{"compound": "Cu diffusion along the Σ11 (113)[1-10] symmetric tilt grain boundary in fcc Rh", "method": "PBEsol", "remark": "the same calculation in r2SCAN missed its lab check", "Arrhenius activation energy for diffusion along [1-10], including any point-defect formation term [eV]": 2.68, "Arrhenius activation energy for diffusion along [33-2], including any point-defect formation term [eV]": 3.37, "change in diffusion activation energy from bulk to boundary (direction of lowest activation energy) [eV]": -1.10, "lowest grain-boundary diffusion activation energy relative to bulk, including the segregation energy [eV]": -1.25}
{"compound": "alpha-quartz silica", "space_group": "P3_221", "system": "B–Ge defect pair (BSi–GeSi), net spin 2 μB at charge +1 and 1 μB at charge 0, in a metastable form at charge 0", "method": "HISS", "generalised configuration coordinate offset ΔQ between the +1 and 0 charge states [amu^½ Å]": 4.85, "maximum atomic displacement between charge states +1 and 0 [Å]": 0.70}
{"compound": "monoclinic hafnia", "space_group": "P2_1/c", "system": "Mg–H defect pair (Mg_Hf–H_i), net spin 1 μB at charge -2 and 0 μB at charge -3, in a metastable form at charge -2", "method": "HISS", "remark": "one charge is never the lowest (negative U); the pair isn't bound at some charges; such values missed their lab check", "lattice relaxation energy in charge state -2, starting from the relaxed structure of charge state -3 [eV]": 2.08, "lattice relaxation energy in charge state -3, starting from the relaxed structure of charge state -2 [eV]": 3.42}
{"compound": "Mo3Al", "space_group": "Pm-3n", "system": "free-standing 0.74 nm diameter [111] nanowire, 24 atoms per repeat, as Al6Mo18, 300 K, current along the wire", "method": "PBEsol on rescaled r²SCAN geometries", "remark": "not checked against measurements; functionals differ widely on its moments", "G_ball [G₀]": 3.80, "Sharvin conductance per unit area [×10¹⁵ S/m²]": 0.703, "ballistic conductance per area normalized to the bulk value": 1.41, "(σ/τ)/(σ/τ)_bulk at equal constant τ": 1.15}
{"compound": "layered hexagonal (held flat) Al0.67Sc0.33N with As on 2.08% of the anion sites", "system": "stress-free, one quasi-random Al32Sc16N47As cell", "method": "r2SCAN", "remark": "not checked against measurements", "a lattice parameter [Å]": 3.443, "c-axis lattice constant [Å]": 4.358}
{"compound": "rearranged form of amorphous Al2O3 with F, then modified (O replaced by 2 F: 5.4 per nm²)", "system": "recoil ejection of AlF from the surface, kick along the outward normal to the group AlF as a whole with ligands that it shared with its neighbours, which has 1 Al-O, 3 Al-F and 1 F-Al bonds to the surface and whose Al lies 2.14 Å below the highest atom, 1.11 nm² cell at 0 K", "method": "r²SCAN molecular dynamics", "remark": "not checked against measurements; a learned potential made the glass", "est. post-escape outward K.E. of AlF3 (recoil energy 13.33 eV) [eV]": 0.45, "est. post-escape outward K.E. of AlF3 (recoil energy 14.06 eV) [eV]": 0.99, "est. post-escape outward K.E. of AlF3 (recoil energy 15.73 eV) [eV]": 2.36, "est. post-escape outward K.E. of AlF3 (recoil energy 19.62 eV) [eV]": 4.89}
{"compound": "hexagonal La2O3", "space_group": "P-3m1", "system": "Ta migration by the interstitial mechanism, path: the lowest for long-range travel within one plane, charge +2", "method": "PBEsol", "remark": "not checked against measurements", "migration energy ΔEm [eV]": 2.31}
{"compound": "Ru(0001) (clean surface)", "system": "C atom (bonded to 2 H and 2 C; one of 2 alike) of intact adsorbed BuPO3H2, coverage 0.63 per nm²", "method": "r²SCAN ΔSCF on r²SCAN+rVV10 geometries", "remark": "not checked against measurements", "core-level C 1s binding-energy shift (relative to C bonded to 2 H and 2 C in gaseous BuPO3H2, a mean over 2 such atoms, after adding the adsorbate-free surface's work function) [eV]": -1.19, "initial-state part of the C 1s shift (relative to C bonded to 2 H and 2 C in gaseous BuPO3H2, a mean over 2 such atoms, after adding the adsorbate-free surface's work function) [eV]": 0.93, "final-state (screening) part of the C 1s shift (relative to C bonded to 2 H and 2 C in gaseous BuPO3H2, a mean over 2 such atoms, after adding the adsorbate-free surface's work function) [eV]": -2.12}
{"compound": "amorphous ternary oxide containing indium and gallium in a mole ratio of 1 to 2", "system": "Ga atom (with a share of the trapped electrons; neighbours O at 1.92, 1.94, 2.04 and 2.21 Å; nearest metal Ga at 2.64 Å; 1.66 Å from the defect) at an O vacancy (charge 0; the missing O was bonded to 1 In and 3 Ga; nearest metals Ga at 1.6 Å, Ga at 1.7 Å, Ga at 2.3 Å, In at 2.7 Å and Ga at 3.2 Å)", "method": "r2SCAN", "remark": "not checked against measurements; a learned potential made the glass; with the core hole its sign may differ", "initial-state Ga 1s binding energy relative to the average for gallium in the defect-free film [eV]": 0.18, "initial-state Ga 1s core-level binding energy shift relative to the same atom in the defect-free structure [eV]": -0.10}
{"compound": "amorphous ternary oxide containing indium and zinc in a mole ratio of 2 to 1", "system": "O atom (bonded to 1 In and 2 Zn; 3.43 Å from the defect) at interstitial H (charge -1; as a hydroxyl; nearest metals Zn at 2.5 Å, Zn at 2.7 Å, In at 2.7 Å, In at 3.0 Å and In at 3.0 Å)", "method": "LAK on r²SCAN geometries", "remark": "such values missed their lab check; a learned potential made the glass; the structure isn't a minimum in HSE06; it may ionize in a larger cell; metals trap two of the electrons, and in HSE06 such forms are almost never as stable as charge +1; includes a lasting rearrangement of the glass", "¹⁷O C_Q [MHz]": -1.68}
{"compound": "Rh(acac)(CO) + H2S → RhH(acac)(SH)(CO) (gas-phase oxidative addition)", "system": "acac: acetylacetonate", "method": "PW6B95-D3(BJ)//ωB97X-D3(BJ)", "remark": "the same calculation in ωB97M-V missed its lab check on activation energies", "singlet TS enthalpy relative to isolated reactants (T = 298 K) [kJ/mol]": -98.3}
{"compound": "unmodified palladium (111)", "system": "ordered monolayer of the carboxylic acid C5H10O2 (R-COOH → RCOO* + ½ H2, R = butyl)", "method": "r²SCAN+rVV10 on rev-vdW-DF2 geometries", "remark": "not checked against measurements; r2SCAN+rVV10's magnetism here may be an artefact; a small difference, which magnifies errors", "ΔE_rxn per additional molecule for a coverage change from 3.81 to 4.36 nm⁻² (exothermic if negative) [eV]": -0.8, "ΔE_rxn per additional molecule for a coverage change from 4.36 to 5.09 nm⁻² (exothermic if negative) [eV]": 0.0}
{"compound": "elementary step SiH3F* → SiH3* + F* on the Si-terminated (210) surface of HfSi (cell with b < c < a)", "method": "r²SCAN+rVV10//rev-vdW-DF2", "remark": "not checked against measurements", "reaction energy with each species adsorbed separately [eV]": -0.24}
{"compound": "reaction 31 Ni(CH2CHCH2)2(g) + 6 Si2Cl6(g) + 18 H2(g) → Ni31Si12(s) + 31 CH3CHCH2(g) + 31 CH2CCH2(g) + 36 HCl(g)", "method": "ωB97M(2) with measured sublimation enthalpies and rev-vdW-DF2's formation energy of the solid", "remark": "the same calculation in ωB97M-V missed its lab check", "ΔH(298 K) of reaction [eV]": 45.33}
{"compound": "InP", "space_group": "F-43m", "system": "ordered alloy with Mg on 1 of 8 In sites, neutral In7MgP8 cell of symmetry F-43m, in tension along [111], other stresses relaxed", "method": "r2SCAN", "σ_true (tension, ε = 15%) [GPa]": 12.0, "σ_true (tension, ε = 16.6%) [GPa]": 12.3, "σ_true (tension, ε = 17.5%) [GPa]": 12.2, "σ_true (tension, ε = 18.1%) [GPa]": 12.0, "σ_true (tension, ε = 18.8%) [GPa]": 11.0, "σ_true (tension, ε = 20%) [GPa]": 7.87}
{"compound": "the reaction W(C6H6)2(g) + 15/2 O2(g) → W(s) + C6H6(g) + 6 CO2(g) + 3 H2O(g)", "method": "rev-vdW-DF2", "remark": "this method missed its lab check, putting depositions too far uphill", "ΔE_elec of reaction [eV]": -33.34, "reaction free energy at 200 °C with each gas at 1 bar [eV]": -34.06, "reaction free energy at 300 °C with each gas at 1 bar [eV]": -34.26, "reaction free energy at 400 °C with each gas at 1 bar [eV]": -34.47}